First-principles data

crystal; case; functional; remark; reaction energy of the conversion [eV]
bare CuO(111); reaction Cu* + Al(CH3)3(g) → [1 Al in Cu's place, with 1 CH3 adsorbed]* + Cu(CH3)2(g) at a top Cu atom (originally bonded to 3 O), 1.39 nm² cell; RPBE//r²SCAN+rVV10; "not checked against measurements; a state may be metastable; electrons also move or pair; its electronic state is in doubt; r2SCAN+rVV10 distorts this crystal's cell"; -0.69
bare r-SnO₂(110) (r = rutile); reaction Sn* + SiF4(g) → [1 Si in Sn's place]* + SnF4(g) at a top Sn atom (originally bonded to 5 O), 1.29 nm² supercell; ωB97M-V//r²SCAN+rVV10; "not checked against measurements; sensitive to the slab's thickness"; 3.29
uncovered monoclinic HfO₂ (1̄11); reaction Hf* + MoF6(g) → [1 Mo in Hf's place, with 2 F adsorbed]* + HfF4(g) at a top Hf atom (originally bonded to 6 O), 1.31 nm² supercell; RPBE//r²SCAN+rVV10; not checked against measurements; -2.08
unpassivated MgO(100) surface; reaction Mg* + Ga(CH3)3(g) → [1 Ga in Mg's place, with 1 CH3 adsorbed]* + Mg(CH3)2(g) at a top Mg atom (originally bonded to 5 O), 1.41 nm² supercell; rev-vdW-DF2//r²SCAN+rVV10; not checked against measurements; 2.69
uncovered monoclinic ZrO₂ (1̄11); reaction Zr* + SiCl4(g) → [1 Si in Zr's place]* + ZrCl4(g) at a top Zr atom (originally bonded to 6 O), 1.33 nm² supercell; r²SCAN+rVV10; not checked against measurements; 0.94
bare bixbyite In2O3(111); reaction In* + HfCl4(g) → [1 Hf in In's place, with 1 Cl adsorbed]* + InCl3(g) at a top In atom (originally bonded to 5 O), 1.78 nm² cell; r²SCAN+rVV10; not checked against measurements; -2.11
β-Ga₂O₃ (010), clean surface; reaction Ga* + NbF5(g) → [1 Nb in Ga's place, with 2 F adsorbed]* + GaF3(g) at a top Ga atom (originally bonded to 3 O), 1.37 nm² supercell; r²SCAN+rVV10; "not checked against measurements; the surface is metastable, as it has a lower form"; -1.86
clean α-Al₂O₃(0001) surface; reaction Al* + ZrCl4(g) → [1 Zr in Al's place, with 1 Cl adsorbed]* + AlCl3(g) at a top Al atom (originally bonded to 3 O), 1.37 nm² supercell; ωB97M-V//r²SCAN+rVV10; not checked against measurements; -0.47
clean (101̄0) facet of wurtzite-structure ZnO; reaction Zn* + SiF4(g) → [1 Si in Zn's place, with 2 F adsorbed]* + ZnF2(g) at a top Zn atom (originally bonded to 3 O), 1.34 nm² supercell; RPBE//r²SCAN+rVV10; not checked against measurements; 0.40
clean anatase TiO₂ (101) slab; reaction Ti* + MoF6(g) → [1 Mo in Ti's place, with 2 F adsorbed]* + TiF4(g) at a top Ti atom (originally bonded to 5 O), 1.55 nm² supercell; HSE06-D3(BJ)//r²SCAN+rVV10; not checked against measurements; -2.13
unpassivated Cr₂O₃(011̄2) surface; reaction Cr* + AlCl3(g) → [1 Al in Cr's place]* + CrCl3(g) at a top Cr atom (originally bonded to 5 O), 1.32 nm² supercell; rev-vdW-DF2//r²SCAN+rVV10; not checked against measurements; 0.21
bare hexagonal La2O3(0001); reaction La* + AlCl3(g) → [1 Al in La's place]* + LaCl3(g) at a top La atom (originally bonded to 6 O), 1.20 nm² cell; rev-vdW-DF2//r²SCAN+rVV10; not checked against measurements; 0.87
bare bixbyite Y₂O₃(111) surface; reaction Y* + MoF6(g) → [1 Mo in Y's place, with 3 F adsorbed]* + YF3(g) at a top Y atom (originally bonded to 5 O), 1.94 nm² supercell; HSE06-D3(BJ)//r²SCAN+rVV10; not checked against measurements; -5.47
bare bixbyite Sc2O3(111); reaction Sc* + SiCl4(g) → [1 Si in Sc's place, with 1 Cl adsorbed]* + ScCl3(g) at a top Sc atom (originally bonded to 5 O), 1.67 nm² cell; r²SCAN+rVV10; not checked against measurements; -1.10
amorphous SiO2 with 1.4 free OH per nm²; reaction Si* + TaF5(g) → [1 Ta in Si's place, with 1 F adsorbed]* + SiF4(g) at a top Si atom (originally bonded to 4 O), 1.45 nm² cell; ωB97M-V//r²SCAN+rVV10; "not checked against measurements; one patch of a glass that a learned potential made; the site is in a strained three-membered ring; the surface is metastable, as it has a lower form"; -1.22
unpassivated CoO(100) surface; reaction Co* + SiCl4(g) → [1 Si in Co's place, with 2 Cl adsorbed]* + CoCl2(g) at a top Co atom (originally bonded to 5 O), 1.42 nm² supercell; RPBE//r²SCAN+rVV10; not checked against measurements; -1.59
clean α-Fe₂O₃(011̄2) surface; reaction Fe* + SiCl4(g) → [1 Si in Fe's place, with 1 Cl adsorbed]* + FeCl3(g) at a top Fe atom (originally bonded to 5 O), 1.35 nm² supercell; r²SCAN+rVV10; "not checked against measurements; a state may be metastable"; -0.66